Simulation summary

DFT-HSE06 gives MgHg2Cd2Te5 (I-4m2, No. 119) a theoretical band gap of 1.05 eV.
r2SCAN+rVV10 predicts that C8H8I2 (P21/c, No. 14) has a mean electron effective mass of 0.68 m_e.